Calculated properties

We ran DD-PBE0 on HSE06 geometries on oxygen-site fluorine next to interstitial hydrogen (F<sub>O</sub>–H<sub>i</sub>) in quartz (SiO<sub>2</sub>) (space group No. 154) (charge -1, spin 1/2, about C1 symmetry, nucleus: O with 2 Si at 1.59 to 1.71 Å, 3.02 Å from the atom with the most spin) (remark: this charge is never the stable one) and found that its isotropic ¹⁷O hyperfine coupling a is -9.83 MHz, its axial ¹⁷O hyperfine coupling b (A∥ = a + 2b) is -3.18 MHz, its quadrupole coupling eQVzz/h of ¹⁷O is -5.73 MHz and its net spin on the atom (in its Voronoi cell) is 0.027 electrons. We ran r2SCAN on HSE06 geometries on an oxygen monovacancy (V<sub>O</sub>) in ferroelectric orthorhombic HfO<sub>2</sub> (charge +1, spin 1/2, on the O site with 3 Hf at a mean 2.10 Å, about C1 symmetry, nucleus: O with 4 Hf at 2.09 to 2.34 Å, 4.49 Å from the atom with the most spin) (remark: the electron may be partly the host's own; in a test radical the isotropic part was over 25% off the all-electron value) and found that its isotropic ¹⁷O hyperfine coupling a is -15.7 MHz and its axial ¹⁷O hyperfine coupling b (A∥ = a + 2b) is -4.42 MHz.